ωB97M-V/SMD//B3LYP-D4 gives H₂O₂/NH₃ oxidation of the Ge-Ge bond in GeH(GeH₃)₂-GeH₃, a cluster model of germanium, in water (3 extra explicit H2O, preassociated etchant at 1 mol/L, concerted oxidation) (remark: this method missed its lab check; the change with temperature is unreliable; ωB97M-V's barriers for Ge and SiGe are far above those from measured etch rates) a ΔG‡(80 °C, largest rise from reactants or any earlier minimum) of 155.6 kJ mol⁻¹ and a log₁₀(k_TST/s⁻¹) per bond (80 °C, [preassociated etchant] = 1 M) of -10.1.